Computed values

r2SCAN predicts that a Zn atom (bonded to 4 O; 3.64 Å from the defect) at an O vacancy holding one H (charge -1; as H on metal; the missing O was bonded to 2 Ga and 1 Zn; nearest metals Zn at 1.6 Å, Ga at 1.8 Å, Ga at 1.9 Å, Zn at 3.2 Å and In at 3.3 Å) in amorphous InGaZnO4 (remark: not checked against measurements; a learned potential made the glass; it may ionize in a larger cell; metals trap two of the electrons, and in HSE06 such forms are almost never as stable as charge +1; without the cell's charged background, about 0.2 eV higher per unit of positive charge; with the core hole its sign may differ) has a Zn 1s XPS binding energy shift (initial-state approximation) referenced to the mean of all Zn sites in the defect-free film of -0.48 eV and a defect-induced initial-state shift in the Zn 1s binding energy of the same atom of 0.04 eV.